Computed values

Crystal & Symmetry & Case & Method & Remark & Result \\
\hline
indium gallium zinc oxide & - & primary knock-on oxygen atom, layered, Ga/Zn-ordered structure, axes b < a < c, bonded to 2 Ga and 2 Zn, 182-atom cell at 0 K, kicked along [0.73 1 0.09], 38° from pointing at a bonded neighbour, on a line that passes 0.5 Å from the O atom 3.2 Å ahead & r2SCAN molecular dynamics & may be off, as a trajectory didn't conserve energy well & maximum kinetic energy of any atom other than the PKA at a recoil energy of 15.7 eV 1.6 eV \\
4H-carborundum & - & B(C)–Sc(Si), 4H polytype, charge -1, spin 1/2, on the hexagonal site of C and the quasi-cubic site of Si, about Cs symmetry, nucleus: Sc with 3 C at 2.11 to 2.15 Å and 1 B at 2.15 Å, part of the defect, 2.15 Å from the atom with the most spin & DD-PBE0 on HSE06 geometries & transition-metal guests' couplings missed their lab check; the orbital term is left out, and may be large & isotropic ⁴⁵Sc hyperfine coupling constant A_iso 211 MHz; axial ⁴⁵Sc HFC parameter b (A∥ = A_iso + 2b) 32.9 MHz \\
Zr substituting for Ni at the Σ5 (310)[001] symmetric tilt grain boundary in CsCl-type NiAl & - & one Zr atom per 0.52 nm² of boundary, pulled along its normal at 0 K with the lateral lattice held, 112-site bicrystal 5.7 Å across at its narrowest with boundaries 13 Å apart, strain counted from the clean bicrystal's length, tension positive & r²SCAN & - & normal stress σn (ε = 15.75%) 18.4 GPa; normal stress σn (ε = 21%) 13.3 GPa; normal stress σn (ε = 24%) 14.3 GPa \\
SiHCl* → SiCl* + H* on the Mo/Si-terminated (110) surface of tetragonal MoSi2 & - & - & r2SCAN+rVV10//rev-vdW-DF2 & the same calculation in rev-vdW-DF2 missed its lab check; no saddle was found on the path; the top lies below the separated reactants or products & ΔE_max of the proposed path vs. adsorbed reactant 0.07 eV \\
H loss from SiH3N(CH3)2* to give SiH2N(CH3)2* and H* on the Si-terminated (10-12) facet of NbSi2 already carrying 5.2 I adatoms per nm² & - & 1.53 nm² cell & rev-vdW-DF2 & this method missed its lab check on clean surfaces' barriers; an adsorbed state may be short-lived; the surface itself rearranges; the layer rearranges into a higher form than its reference, and a lower one may exist; no saddle, as the path falls straight to the products & ΔE_max of the proposed path vs. adsorbed reactant 0.22 eV \\
amorphous oxide with a metal composition of In:Ga:Zn = 2:1:3 & - & In atom (bonded to 5 O; to 6 O without the defect; 3.85 Å from the defect) at an O vacancy (charge +2; the missing O was bonded to 1 Ga and 3 Zn; nearest metals Zn at 2.3 Å, Zn at 2.4 Å, Zn at 2.6 Å, Ga at 3.0 Å and Zn at 3.4 Å) & r²SCAN & such values missed their lab check, which had only other elements; a learned potential made the glass & C_Q(¹¹⁵In) -359 MHz; electric field gradient asymmetry parameter 0.55 \\
zinc monoxide & - & point defect Rh(Zn), charge 0, spin 3/2, about C3v symmetry, nucleus: O with 4 Zn at 1.96 to 1.98 Å, 5.01 Å from the atom with the most spin, mean of 6 alike & HSE & the sign means little, as η is near 1 & ¹⁷O NQCC 0.19 MHz; asymmetry parameter η 0.93 \\
rutile titanium(IV) oxide & - & point defect Mo(Ti), charge 0, spin 1, about C2h symmetry, nucleus: Ti with 6 O at 1.93 to 2.00 Å, 3.59 Å from the atom with the most spin, mean of 2 alike & HSE & hardly checked against measurements for such a metal & ⁴⁷Ti Fermi contact term a_iso -1.90 MHz; A_dip(⁴⁷Ti) (A∥ = A_iso + 2A_dip) -0.30 MHz \\
ordered Hf0.5Zr0.5O2 & Pc & point defect Sb(Hf), net spin 0 μB at charge -3 and 1 μB at charge -4, in a metastable form at charge -4 & DD-r2SCAN & one charge is never the lowest (negative U); the same atoms are lower as another defect; the host also self-traps holes; such values missed their lab check & vertical PL energy, valence band hole captured by the defect at q = -4 4.31 eV \\
an extra Au atom in amorphous Si2N2O & - & mean over cells' lowest sites & DD-PBE0 on r2SCAN geometries & not checked against measurements; a learned potential made the glass & transition level (+/−) above Ev 2.78 eV \\
(111)-oriented CoSi2 with a bare surface ending in the atomic planes Si, Co, Si & - & Ni atom (bonded to 6 C, and to Si and Co of the surface) of intact adsorbed NiCp2, coverage 0.91 per nm² & r2SCAN on r2SCAN+rVV10 geometries & partly dissociated, with a bond stretched by over 18% & Ni Bader charge (ground state) 0.35 e; final-state Bader charge of Ni, including the core-hole charge 0.48 e; Bader electrons gained by the adsorbate upon core-hole creation (overestimates the charge transfer) 0.94 \\
elementary step SiH2I2* → SiH2I* + I* on NiSi(111) (Ni/Si termination, PF3 precoverage 2.6 nm⁻²) & - & 1.16 nm² cell & RPBE//rev-vdW-DF2 & the layer rearranges into a higher form than its reference, and a lower one may exist; any barrier to entering the layer is left out & transition-state energy referenced to the vapour-phase reactant 1.31 eV \\
rutile germanium(IV) oxide & - & point defect Mg(i), charge +2, no free-carrier scattering, 1e20 defects/cm³, averaged over directions & r2SCAN + T-matrix and Boltzmann transport & this method missed its lab check on dopants that give free carriers; the defect's scattering is probably a little low & lattice thermal conductivity at room temperature with a boundary scattering length of 20 nm 11.5 W/m-K; lattice thermal conductivity at room temperature with a boundary scattering length of 100 nm 18.1 W/m-K; lattice thermal conductivity at room temperature with a boundary scattering length of 1000 nm 26.3 W/m-K \\
amorphous In2O3 & - & O atom (of a hydroxyl; neighbours In at 2.19 Å (which has 5 O), In at 2.31 Å (6 O), In at 2.47 Å (5 O); H at 0.974 Å; 0.97 Å from the defect) at interstitial H (charge +1; as a hydroxyl; nearest metals In at 2.6 Å, In at 2.7 Å, In at 3.1 Å, In at 3.3 Å and In at 3.4 Å), 1 eV broadening, energy scale calibrated to ZnO's measured peak & r2SCAN with a full core hole & not checked against measurements; a learned potential made the glass; includes a lasting rearrangement of the glass & absolute height of the 1st of 2 peaks in the oxygen K-edge absorption spectrum 1.05 Mb; O K-edge XAS peak cross-section (peak 2 of 2) 1.11 Mb \\
the reaction Ir(CH2CHCH2)(CO)2* → Ir(CH2CHCH2)(CO)* + CO* on Ir(100) & - & - & rev-vdW-DF2 & - & dTS(Ir-C), breaking bond 2.51 Å; magnitude of the imaginary vibrational wavenumber at the saddle point, slab kept rigid 95 cm⁻¹; net Bader charge of the adsorbate at the transition state -0.17 e; ZPE(TS) − ZPE(reactant state) -0.01 eV \\
V_O near the SiO2/4H-SiC interface, polar (0001) and (000-1) faces & - & 1.2 Å into the amorphous SiO2 from interface 2, the C face, (000-1), of 4H-SiC against SiO2, total charge 0, reaction: among the atoms of Si-Si + H2, a step that breaks H-H and forms Si-H and Si-H & HISS + transition-state theory with a kT/h prefactor & one path at one site in one model; a more direct path may be much lower; not checked against measurements & order of magnitude, log10(k/s⁻¹), of the forward rate with zero-point vibrational energy correction at 125 °C 1.9; order of magnitude, log10(k/s⁻¹), of the forward rate with zero-point vibrational energy correction at 400 °C 6.7; base-10 logarithm of the reverse rate constant (s⁻¹) including zero-point energy at 125 °C -25.2; base-10 logarithm of the reverse rate constant (s⁻¹) including zero-point energy at 400 °C -9.4 \\
bimolecular gas-phase exchange AlH(CH3)2 + SiH4 → AlH2(CH3) + SiH3CH3 & - & - & transition-state theory with Eckart tunneling on r2SCAN-D4//ωB97X-D3(BJ) & not checked against measurements & log10 of the bimolecular rate constant in cm³/(molecule·s) at 100 °C (high-pressure limit) -25.4; log10 of the bimolecular rate constant in cm³/(molecule·s) at 200 °C (high-pressure limit) -22.9; log10 of the bimolecular rate constant in cm³/(molecule·s) at 300 °C (high-pressure limit) -21.3; log10 of the bimolecular rate constant in cm³/(molecule·s) at 400 °C (high-pressure limit) -20.1 \\
P on the Si site at the Pnma NiSi(010)/bilayer graphene coincidence interface & - & substituting for Si 1.4 Å from the interface plane, one solute atom per 1.13 nm², matched at 4:21 surface cells, rotated by 12.6°, graphene strained by 2.4% and 1% & r2SCAN+rVV10 & not checked against measurements; an idealized interface, with no sites tried inside the graphene & impurity segregation energy with respect to a substitutional lattice site in bulk NiSi (negative if bound) -0.51 eV \\
a-HfO2/a-In2O3 stack & - & interstitial H (charge +1; 1.0 Å into the amorphous In2O3 from the interface; nearest its centre are H at 0.0 Å, O at 1.0 Å and O at 1.6 Å) in a stack & PBEsol on HSE06 geometries & atoms' shifts narrowly missed their lab check; one small model of the interface & initial-state ΔBE(O 1s) due to the defect (single atom, 2nd highest ΔBE of 3 site types 3.3 Å from defect center) 0.18 eV; initial-state O 1s binding-energy shift caused by the defect (mean over 2 atoms 3.3 Å from the defect's centre, the highest in value of 3 sorts there) 0.26 eV; initial-state In 3d XPS shift produced by the defect at a single atomic site 3.5 Å from its center 0.27 eV \\
OH-terminated α-cristobalite SiO2(101) bearing 4.9 single Si–OH groups per square nanometer & - & N atom (in C6H17N3Zr; bonded to 2 C and Zr; N-C 1.44 to 1.45 Å, N-Zr 2.04 Å; one of 2 alike) of the adsorbed product of the step O-Zr(NMe2)3* + H → O-Zr(NMe2)2(NMeCH2)* + H2 (earlier: Zr(NMe2)4 binds at O-H and loses NMe2 as HNMe2), coverage 0.61 per nm² & r2SCAN+rVV10 & the product may have lower forms & height above the topmost non-hydrogen atom of the adsorbate-free surface 2.4 Å \\
Bi atom inserted into amorphous Ni50Ta50 & - & relaxed from the largest voids, mean over sites & r²SCAN & this method missed its lab check; a learned potential made the glass; single hops understate the barrier to diffusion & migration barrier of the lowest-energy single hop, relative to its starting site 1.61 eV \\
clean W(110) surface & - & surface W atom (bonded to 10 W, and to F and S of the adsorbate; 0.1 Å above the adsorbate-free surface's top heavy atom) beside reacted SF4 (split into S (on W) and 4 × F (on W)), coverage 0.88 per nm² & r2SCAN on r2SCAN+rVV10 geometries & other products may be lower & W Bader charge (ground state) 0.32 e; final-state Bader charge of W, including the core-hole charge -0.20 e \\
gaseous RuH(hfac)(CO) & - & name: carbonyl(hexafluoroacetylacetonato)hydridoruthenium & ωB97M-V//ωB97X-D3(BJ) & not checked against measurements & EA_ad 2.37 eV \\
clean c-TaN(100) with a distorted structure & - & N atom (bonded to C and W) of intact adsorbed W(NtBu)2(NMe2)2, coverage 0.65 per nm² & r2SCAN ΔSCF on r2SCAN+rVV10 geometries & its lab check passed, but had no case like this; the thin slab distorts; the surface is metastable, as it has a lower form; the slab is probably too thin, so it may be 0.4 eV off; at best metastable, as a reacted form is lower; a bond of the surface opens & binding energy of the N 1s photoemission line (zero at the Fermi level, calibrated using one measured line) 396.88 eV; N 1s relative binding energy (substrate line set to zero) -1.54 eV; initial-state component of the N 1s binding energy shift with respect to the substrate line -1.71 eV; final-state contribution to the N 1s core-level shift relative to the substrate peak 0.17 eV \\
bare Pd(111) & - & reaction Ti(NMe2)4 → Ti(NMe2)3* + NMe2* (dissociative adsorption), 1.05 nm² cell & rev-vdW-DF2//r2SCAN+rVV10 & r2SCAN+rVV10 missed its lab check on barriers; crowded by its periodic images; its electronic state is in doubt; the saddle may be that of another motion & activation energy with respect to the adsorbed reactant 0.73 eV; ETS relative to separated reactants -1.76 eV; activation energy for the back reaction 0.01 eV; overall barrier height, largest energy difference between any state and a later, higher one 0.73 eV \\
[Au(SO4)(OH)(H2O)2]⁰(aq) & - & square planar, singlet, ligand bound by 1 sulfuryl O; ligand, in any protonation state: sulfate & B3LYP-D4/C-PCM with 12 explicit outer waters & - & mean bond length from Au to the ligand's sulfuryl O 1.997 Å; average Au–O(hydroxide) bond length 1.965 Å; average gold–water bond length 2.034 Å; number of hydrogen bonds donated to outer-sphere water molecules 4; number of HOH···solute hydrogen bonds from the outer waters 5 \\
CaMgSi2O6 in the amorphous state & - & one Ar atom, at one cell's lowest site, centred 2.65 Å from the nearest atom of the undisturbed glass, closest contact Ar to Ca 2.78 Å, at rest & r2SCAN+rVV10 & a learned potential made the glass & guest harm. vib. freq. (highest, glass fixed) 200 cm⁻¹; guest harm. vib. freq. (2nd highest, glass fixed) 170 cm⁻¹; harmonic vibrational frequency of the guest's 3rd highest mode with the glass atoms frozen 130 cm⁻¹ \\
hydroxylated (-111) surface of monoclinic ZrO2 with 4.5 bridging OH groups per nm² & - & C atom (bonded to H and 2 N; C-N 1.33 to 1.35 Å) of intact adsorbed 1,2,4-triazole, coverage 0.75 per nm² & r2SCAN ΔSCF on r2SCAN+rVV10 geometries & its lab check passed, but had no case like this & EB(C 1s) (adsorbate-free surface E_vac = 0, calibrated to one experimental line) 291.32 eV \\
atomic selenium (one atom) on free-standing pristine ML 1H-WS2 & - & where it lands & HSE06-D3(BJ) on r2SCAN+rVV10 geometries & - & calculated occupied–unoccupied gap at the Brillouin-zone centre (81-atom periodic sheet) 2.23 eV \\
red copper oxide & Pn-3m & Na(Cu)–Zn(Cu), charge -1 & r²SCAN & such values missed their lab check, which had only other elements & initial-state Cu 2p core-level shift (CLS) in binding energy vs. pristine bulk, mean over 2 atoms 3.5 Å from the defect centre -0.49 eV; initial-state chemical shift of the copper 2p binding energy for one atom 3.9 Å from the centre of the defect, referenced to the perfect lattice -0.61 eV \\
β-Si3N4(0001) surface with 6.0 NH2/nm² and 6.0 NH/nm² & - & reaction Ni(CO)4 → Ni(CO)3* + CO (neutral ligand's displacement), 1.50 nm² cell & transition-state theory on ωB97M-V//r2SCAN+rVV10 & not checked against measurements & log rate (base 10, s⁻¹ per free site) with the gas at 1 Torr as the initial state, at 100 °C -4.2; log rate (base 10, s⁻¹ per free site) with the gas at 1 Torr as the initial state, at 200 °C -2.6; log rate (base 10, s⁻¹ per free site) with the gas at 1 Torr as the initial state, at 300 °C -1.6; log rate (base 10, s⁻¹ per free site) with the gas at 1 Torr as the initial state, at 400 °C -0.8; log10(k/s⁻¹) from the adsorbed state at 100 °C 2.3; log10(k/s⁻¹) from the adsorbed state at 200 °C 4.8 \\
chlorinated α-Al2O3(0001) bearing 5.1 nm⁻² terminal Cl and 5.1 nm⁻² bridging OH & - & reaction O-H* + WF6 → O-WF5* + HF (first ligand exchange), 1.37 nm² cell & r2SCAN+rVV10 & not checked against measurements; includes a rearrangement of the surface & reactant adsorption energy (negative if bound) -0.55 eV \\